Simulation summary

PtRh2O4 (P2/c)
functional: r²SCAN
volume: 13.1 Å³/atom